Calculated properties

- the intermediate in the aqueous cleavage of the Si-B bond of SiH2(OH)-BH3⁻ (a cluster model of boron-doped silicon) by OH⁻, 3 further explicit waters, etchant at 1 mol/L, direct path with no adduct; at this point: with the bond whole: B3LYP-D4/C-PCM (remark: continuum solvation is poor at so high a charge) Si–B distance to the leaving group 2.454 Å